Formula & Case & Theory & Remark & Result \\
\hline
an N vacancy with added H near the interface of SiO2 on the polar faces of GaN & 1.3 Å into the GaN from interface 1, the Ga face, (0001), of GaN against SiO2 & r²SCAN & one site in one model; one charge is only metastable; the passivant doesn't stay bonded at the defect; includes a wider rearrangement of the stack; the same calculation in HSE06 missed its lab check & -1/-2 trap level above the GaN valence band edge 2.67 eV \\
N vacancy plus H close to the interface between Si$_3$N$_4$ and a polar face of GaN & 1.5 Å from the Ga-face GaN (0001) interface (interface 1) into the amorphous Si$_3$N$_4$ & r²SCAN & one site in one model; the glass itself may hold the carrier; the passivant doesn't stay bonded at the defect; the defect moves or rebonds away from this site; the same calculation in HSE06 missed its lab check & +2/0 trap level above the GaN valence band edge 0.95 eV \\
near-interface H_i at the GaN(0001)/Al$_2$SiO$_5$ interface & in GaN, 3.9 Å from the Ga-face GaN(0001)/Al$_2$SiO$_5$ interface (no. 1), bonded to 1 N for q = +1 and 3 Ga for q = -1 & r²SCAN & one site in one model; a metastable level in HSE06; the H stays a proton, with its electrons on the stack's own atoms; its depth differs with its charge; the same calculation in HSE06 missed its lab check & 0/-1 trap level above the GaN valence band edge 1.61 eV \\